DFT results

## amorphous oxide of Ga and Zn in the atomic ratio 5:1, O atom (bonded to 3 Ga; 3.43 Å from the defect) at an O vacancy (charge +2; the missing O was bonded to 3 Ga; nearest metals Ga at 1.8 Å, Ga at 2.0 Å, Ga at 2.4 Å, Ga at 3.2 Å and Ga at 3.2 Å)
DFT (r2SCAN) results
remark: not checked against measurements; a learned potential made the glass; without the cell's charged background, about 0.2 eV higher per unit of positive charge; with the core hole its sign may differ
initial-state O 1s binding-energy shift (relative to its element's mean in the defect-free film): -0.37 eV
initial-state O 1s binding-energy shift (relative to the same atom without the defect): -0.35 eV

## a-InGaZnO (In:Ga:Zn = 2:3:1), O atom (bonded to 2 Ga and 1 Zn; 2.74 Å from the defect) at an O vacancy with one H 3.0 Å away (charge -1; as H on metal; the missing O was bonded to 2 Ga and 1 Zn; the metals nearest to the vacant site are Zn at 1.8 Å, In at 2.0 Å, In at 2.5 Å, Ga at 3.3 Å and Ga at 3.5 Å)
DFT (r2SCAN) results
remark: not checked against measurements; a learned potential made the glass; metals trap two of the electrons, and in HSE06 such forms are almost never as stable as charge +1; includes a lasting rearrangement of the glass; without the cell's charged background, about 0.2 eV higher per unit of positive charge; with the core hole its sign may differ
initial-state O 1s binding-energy shift (relative to its element's mean in the defect-free film): -0.07 eV
initial-state O 1s binding-energy shift (relative to the same atom without the defect): 0.07 eV